r2SCAN+rVV10 gives an O atom (bonded to C, and to Mg of the surface; accepting an H bond from O) of intact adsorbed acetylacetone (enol) on bare (100) face of MgO (coverage 0.71 per nm²) (remark: at best metastable, as a reacted form is lower) an oxygen–carbon bond length of 1.26 Å, an adsorbate–surface O–Mg bond length of 2.24 Å, a H···acceptor distance of the hydrogen bond accepted from O of 1.51 Å and a vertical position with respect to the top non-H surface atom prior to adsorption of 2.3 Å. transition-state theory on r2SCAN+rVV10 predicts that the ligand transfer F* + AlH(CH3)2 → H* + AlF(CH3)2, which hands H to a top Zn atom (originally bonded to 4 F and 1 O) on (10-10) surface of fluorinated wurtzite-type ZnO, 11.9 F atoms/nm² (1.34 nm² cell) (remark: this method missed its lab check on barriers; a lower path may exist; the products lie above the transition state; the surface is metastable, as it has a lower form) has a lg(k/s⁻¹) at 150 °C, reactant already adsorbed of 7.6, a lg(k/s⁻¹) at 250 °C, reactant already adsorbed of 8.7 and a lg(k/s⁻¹) at 350 °C, reactant already adsorbed of 9.5. optB88-vdW//r2SCAN+rVV10 predicts that MoCl5 adsorbed on a full inhibitor layer of benzotriazole (bound by benzotriazole → C6H5N3*; 2.0 per nm²) on clean Mo(110) surface (1.54 nm² cell) (remark: not checked against measurements; the inhibitors move aside, over an unknown barrier) has an energy change on adsorption of the intact molecule (negative if bound) of -3.28 eV. r2SCAN meta-GGA predicts that GaAs (space group #216) (under a constant hydrostatic tension of 2 GPa, in tension along [100], other stresses relaxed, stress and strain counted from the hydrostatic state) has a minimum Ga–As distance at maximum stress among atoms that are neighbors in the unstrained crystal of 2.71 Å and a longest Ga-As distance at maximum stress among pairs that are neighbours in the undeformed lattice of 2.71 Å. a mean-field microkinetic model on optB88-vdW//rev-vdW-DF2 (worse than guessing on published processes) predicts that the IrH(PF<sub>3</sub>)<sub>4</sub>/O<sub>3</sub> thermal ALD process for Ir on Ir(111) (doses: 10 Pa for 2 s then 100 Pa for 10 s, with 5 s purges) (remark: this model missed its lab check; saturation is unsure, as dense layers rebuild the surface; no growth of Ir; that may be false, as this functional puts deposition too far uphill; not yet steady; the outcome rests on a by-product's vapour pressure, which is very unsure) has a net number of Ir atoms deposited per unit area per cycle at 400 °C of 0.060 atoms/nm². ωB97M-V//ωB97X-D3(BJ) predicts that bond cleavage in isolated LuBr⁻ to give Lu + Br⁻ (remark: not checked against measurements; includes a large, rough spin-orbit shift; an atom's spin-orbit lowering may be too small; more diffuse functions might bind the anion more) has a dissociation energy at 0 K of 1.86 eV. rev-vdW-DF2 predicts that CNCNC adsorbed on the Ni(111) surface has a net Bader charge of the adsorbate of -1.15 e, an adsorption-induced work function change at a coverage of one adsorbate per 0.85 nm² of 0.35 eV and a highest harmonic wavenumber of the adsorbate of 1268 cm^-1. RPBE//r2SCAN+rVV10 gives the ligand transfer F* + AlCl(CH3)2 → CH3* + AlFCl(CH3), which hands CH3 to a top Sn atom (originally bonded to 5 O and 1 F) on fluorinated rutile SnO<sub>2</sub>(110) surface with F coverage of 9.3 nm⁻² (1.29 nm² cell) (remark: r2SCAN+rVV10 missed its lab check on barriers; a barrierless path may exist; a higher saddle may lie on the way; a lower path may exist; its electronic state is in doubt; much of the barrier may be the way back from a partly reacted state; other bonds change too; sensitive to the slab's thickness; the path was followed in a higher electronic state) an activation energy from the initial state of 2.39 eV. transition-state theory on ωB97M-V//r2SCAN+rVV10 predicts that bis(ethylbenzene)molybdenum adsorbed on a full inhibitor layer of bis(dimethylamino)dimethylsilane (bound by SiMe2(NMe2)2 + H* → SiC4H12N* + C2H7N; 2.1 per nm²) on non-crystalline SiO<sub>2</sub> with 4.1 surface OH groups per square nanometer (1.45 nm² cell, gas at 10 Pa) (remark: not checked against measurements; one patch of a glass that a learned potential made; the slab has a lower form; with estimated vibrations) has a log10 θ<sub>eq</sub> of the intact molecule at 250 °C, neglecting reactions of -5.7. rev-vdW-DF2//r2SCAN+rVV10 gives the reaction Al* + 3 F* + H2O(g) → Al vacancy + AlF2(OH)(g) + HF(g) at a top Al atom (originally bonded to 3 O and 3 F) on fluorinated α-Al2O3(0001), with 15.3 F per nm² (1.37 nm² cell) (remark: r2SCAN+rVV10 missed its lab check on which materials etch) an overall reaction energy per removed atom of 4.44 eV. r2SCAN on HSE06 geometries gives an O vacancy in rutile TiO<sub>2</sub> (charge 0, spin 1, about C1 symmetry) a total spin population on the O atoms of 0.03 electrons and a total spin population on the Ti atoms of 1.98 electrons. HSE06 on r2SCAN geometries predicts that an In atom (bonded to 5 O at 2.09 to 2.19 Å) in In-Ga-Zn oxide (amorphous, 1:3:2 metal atomic ratio) (defect-free, quenched sample 3) (remark: such values missed their lab check, which had only other elements; a learned potential made the glass) has a C_Q(¹¹⁵In) of 142 MHz. r2SCAN meta-GGA gives an O atom (bonded to 1 In, 1 Ga and 2 Zn; to 2 In and 2 Zn without the defect; 3.47 Å from the defect) at an O vacancy holding one H (charge +1; as H on metal; the missing O was bonded to 1 In, 1 Ga and 2 Zn; nearest metals Ga at 1.9 Å, Zn at 2.0 Å, In at 2.1 Å, Zn at 2.6 Å and Ga at 3.5 Å) in non-crystalline InGaZnO<sub>4</sub> formed by cooling at 270 kelvin per picosecond (remark: such values missed their lab check; a learned potential made the glass) a ¹⁷O quadrupolar coupling constant C_Q of -1.82 MHz and a η<sub>Q</sub> of 0.21. HSE06 on r2SCAN geometries predicts that an O atom (bonded to 4 Zn at 1.93 to 2.01 Å) in indium zinc oxide (amorphous, 1 In per 5 Zn) (defect-free, quenched sample 1) (remark: such values missed their lab check; a learned potential made the glass) has a ¹⁷O quadrupolar coupling constant C_Q of -1.66 MHz. RPBE gives Pd_2 on TiN(111) whose next N layer is fully replaced by NH (lowest form found, unreacted with the surface) (remark: the same calculation in r2SCAN+rVV10 missed its lab check; an idealized termination; the flat form isn't level) an energy per atom to break the cluster up completely into isolated adatoms on the surface of 0.36 eV, an E_(N−1) + E<sub>1</sub> − E<sub>N</sub> (adsorbed clusters and isolated adatom) of 0.71 eV and a binding energy per atom relative to free atoms (positive = bound) of 0.88 eV. r2SCAN+rVV10//rev-vdW-DF2 gives RhO(chd)* → RhO* + chd* on the Rh(111) surface (chd: 1,3-cyclohexadiene) (remark: the same calculation in rev-vdW-DF2 missed its lab check; DFT didn't follow the whole path; the slab's lower magnetic state isn't used) an activation energy from the adsorbed reactant of 0.81 eV. transition-state theory on optB88-vdW//r2SCAN+rVV10 gives the reaction HfCl4 → HfCl3* + Cl* at a full inhibitor layer of (dimethylamino)trimethylsilane (bound by SiMe3(NMe2) + H* → SiC3H9* + C2H7N; 2.5 per nm²) on non-crystalline HfO<sub>2</sub> with 6.7 surface OH groups per square nanometer (1.19 nm² cell, gas at 10 Pa) (remark: not checked against measurements; a higher saddle may lie on the way; from a constrained structure, not a true saddle; one patch of a glass that a learned potential made; with estimated vibrations) an Arrhenius activation energy of the surface reaction starting from the adsorbed state at 250 °C of 0.42 eV, a log10 k<sub>fwd</sub> (k<sub>fwd</sub> in s⁻¹, adsorbed reactant) at 250 °C of 9.4, a log10 of the back-reaction rate constant in s⁻¹ at 250 °C of 9.0 and a log10 of forward reaction events per site per second at 250 °C, disregarding the reverse reaction of 4.1. r2SCAN meta-GGA predicts that diffusion of Si-site Sb via Si vacancies in Si (path: the lowest for long-range travel, charge +1) (remark: a rival form or path lies close; energies and stresses disagree on it; this method missed its lab check) has a pressure derivative of the migration barrier, dE_m/dP of 1.8 Å³. r2SCAN+rVV10 predicts that Lu-substituted wurtzite Al<sub>0.75</sub>Sc<sub>0.25</sub>N (4.17% cation-site substitution) (stress-free, one quasi-random Al34Sc12Lu2N48 cell) has a longitudinal wave velocity along the c axis at constant electric displacement of 8.73 km/s. HSE06 hybrid DFT gives a Si substitutional on N in GaN (charge 0, spin 1/2, about C1 symmetry, nucleus: Ga with 4 N at 1.93 to 1.95 Å, 4.94 Å from the atom with the most spin) (remark: the isotropic part lacks core polarization) an isotropic hf interaction constant a of ⁶⁹Ga of 22.3 MHz and a ⁶⁹Ga anisotropic hyperfine parameter b (A∥ = a + 2b) of 2.80 MHz. RPBE//rev-vdW-DF2 gives CCHC(C)CHCCHC* dissociation into CHCCHC(C)CHC* and C* on Ru(10-11) an activation energy from the adsorbed reactant of 1.26 eV. r2SCAN-D4//rev-vdW-DF2 gives solid Mo(C4H6F3O)4O (C4H6F3O has SMILES CC(C)([O-])C(F)(F)F) (molecular crystal, space group P-1, hypothetical packing copied from the W analogue) (remark: the same calculation in rev-vdW-DF2 missed its lab check on differences between like compounds; melting and decomposition are ignored; this method overstates metal-organics' vapor pressures, on average over tenfold; a very soft mode may overstate the entropy and pressure) a log10 vapour pressure (Pa) at 25 °C of -1.4, a log10 vapour pressure (Pa) at 75 °C of 1.4, a log10 vapour pressure (Pa) at 125 °C of 3.4, a log10 vapour pressure (Pa) at 175 °C of 4.9 and a sublimation temperature at 1 Torr vapor pressure of 365 K. r2SCAN meta-GGA gives O on N's site in BN (space group F-43m) (net spin 1 μB at charge 0 and 0 μB at charge -1) (remark: one charge is never the lowest (negative U); such values missed their lab check) a 0 K emission peak width (FWHM) for capture of a VBM hole by the -1 charge state of 0.83 eV. HSE06 hybrid DFT predicts that P on N's site in β-Si3N4 (space group P63/m) (in its lowest form at each charge) (remark: its two charges lie on unlike sites or axes; not checked against measurements) has a (+2/0) CTL above the VBM of 1.61 eV, a pressure derivative of the (+2/0) level position above the valence-band maximum of -5 meV/GPa and a pressure dependence of the (+2/0) level depth below E<sub>C</sub>, d(E<sub>C</sub> − E<sub>T</sub>)/dP of 19 meV/GPa.